formula & symmetry & system & functional & remark & ⁵⁵Mn NQCC (eQV_zz/h) [MHz] \\
\hline
InGaZnO₄ & P2/m, monoclinic & Mn substitutional on Ga (MnGa), Ga and Zn ordered in rows, charge -1, spin 5/2, about Cs symmetry, nucleus: Mn with 5 O at 2.06 to 2.27 Å, part of the defect and with the most spin & DD-PBE0 on HSE06 geometries & not checked against measurements; rough, as it's sensitive to the k-mesh; the sign means little, as η is near 1 & -12.5 \\
InP & - & Mn substitutional on In (MnIn), charge -1, spin 5/2, about Td symmetry, nucleus: Mn with 4 P at 2.48 Å, part of the defect and with the most spin & DD-PBE0 on HSE06 geometries & not checked against measurements & 0.00 \\
GaN & - & Mn–Li complex (MnGa–LiGa), charge +1, spin 1/2, about Cs symmetry, nucleus: Mn with 4 N at 1.72 to 1.83 Å, part of the defect and with the most spin & DD-PBE0 on HSE06 geometries & not checked against measurements; the ground state is unsure; may not be the lowest state of this charge; may be spin-contaminated & 13.9 \\